Within HISS, InCuBaSi2 (No. 119) is found to have a V/N of 21.5 A^3/atom.